[r2SCAN] cubic LuF3 (Pm-3m), Hf replacing Lu, 1 out of 8 (remark: doubtful): total magnetic moment per cell = 0.926 μ_B
[DD-RSH-CAM] Ag2Ga2Se3Te (C2), Sb substituting for Se (site 1 of 2), 1 in 12 (remark: doubtful): total magnetic moment per cell = 1 μ_B, maximum atom-resolved spin moment = 0.386 μ_B
[PBEsol] β-cristobalite SiO2 (I-42d), Ir substituting for Si, 6.25% Ir: total magnetic moment per cell = 3 μ_B, maximum atom-resolved spin moment = 1.363 μ_B
[PBEsol] trigonal CdZn2Se3 (P3m1), Cu replacing Zn (site 1 of 2), 1 out of 8 (remark: doubtful): total magnetic moment per cell = 0.446 μ_B, maximum atom-resolved spin moment = 0.115 μ_B
[r2SCAN] rhombohedral YLu2ScO6 (R3), neutral Lu vacancy (site 2 of 2), 30 atoms per supercell: total magnetic moment per cell = 3 μ_B, maximum atom-resolved spin moment = 0.523 μ_B
[r2SCAN] NaCuMnSe2 (Cm), Br substituting for Se (next to 1 Cu and 3 Mn), 1 in 12: total magnetic moment per cell = 1 μ_B, maximum atom-resolved spin moment = 4.316 μ_B
[r2SCAN+rVV10] rhombohedral Na2YInI6 (R3), Hg replacing Na (site 2 of 2), 1 out of 6: total magnetic moment per cell = 1 μ_B, maximum atom-resolved spin moment = 0.414 μ_B
[PBEsol] CuZn3InS5 (P1), Cl substituting for S (site 2 of 10), 10% Cl (remark: doubtful): total magnetic moment per cell = 0.445 μ_B, maximum atom-resolved spin moment = 0.100 μ_B
[HSE06] In3Ga5P5As3 (Pmm2), neutral P vacancy (site 1 of 5), 32-atom cell (remark: doubtful): total magnetic moment per cell = 0.250 μ_B, maximum atom-resolved spin moment = 0.044 μ_B
[N12] Sr2MnAsO6 (I4/m), Br substituting for O (site 1 of 2), 1 in 24 (remark: doubtful: the moment doesn't fit the electron count, so bands are partly filled on this k-mesh): total magnetic moment per cell = 16.78 μ_B, maximum atom-resolved spin moment = 3.628 μ_B
[HSE06] triclinic TiHf2NbO8 (P1), neutral Hf vacancy (site 2 of 2), 36 atoms per supercell: total magnetic moment per cell = 1 μ_B, maximum atom-resolved spin moment = 0.653 μ_B
[r2SCAN] SrBiSe2F, Ge substituting for Bi in a sheet, 1 in 4 (remark: doubtful): total magnetic moment per cell = 0.125 μ_B, maximum atom-resolved spin moment = 0.028 μ_B